formula, symmetry, case, functional, remark, result
Ba3Ge5, Cmcm, "r2SCAN structure, axes b < a < c", LAK, -, "product ρλ of resistivity and mean free path (constant mean free path, along a) 39.4 ×10⁻¹⁶ Ω m²; product ρλ of resistivity and mean free path (constant mean free path, along b) 39.8 ×10⁻¹⁶ Ω m²; product ρλ of resistivity and mean free path (constant mean free path, along c) 32.8 ×10⁻¹⁶ Ω m²; product ρλ of resistivity and mean free path (constant mean free path, from the conductivity's mean over directions) 37.0 ×10⁻¹⁶ Ω m²"
amorphous In-Zn oxide (In:Zn = 1:3), -, "Zn atom (neighbours O at 1.97, 1.99, 2.00 and 2.05 Å; nearest metal Zn at 2.96 Å; 3.71 Å from the defect) at an O vacancy (charge +2; the missing O was bonded to 3 In and 1 Zn; nearest metals Zn at 1.7 Å, In at 2.6 Å, In at 2.7 Å, In at 2.8 Å and Zn at 3.2 Å)", r2SCAN ΔSCF, "not checked against measurements; a learned potential made the glass; includes a lasting rearrangement of the glass; without the cell's charged background, about 0.2 eV higher per unit of positive charge", core-level Zn 2p binding-energy shift (relative to its element's mean in the defect-free film) 0.31 eV